Computed values

With r²SCAN+rVV10, we obtain for Sn$_2$Te$_2$Se (space group R$\bar{3}$m) a G of 10 GPa and a Young's modulus of 29 GPa.
Calculations on Ca$_2$NiO$_3$Br (space group P4/nmm) with r²SCAN+U+rVV10 yield a G of 37 GPa and a Young's modulus of 91 GPa.
With r2SCAN meta-GGA, we obtain for Pr$_2$Mo$_3$O$_{12}$ (space group C2/c) a G of 32 GPa and a Young's modulus of 83 GPa.
With r2SCAN meta-GGA, we obtain for V2TcRu (space group Fm-3m) a G of 127 GPa and a Young's modulus of 327 GPa.